Simulation summary

According to BEEF-vdW, C15 ZrCo2 [Fd-3m, no. 227] has a spin moment of Zr of 0.23 μB and a spin moment of Co of 0.79 μB.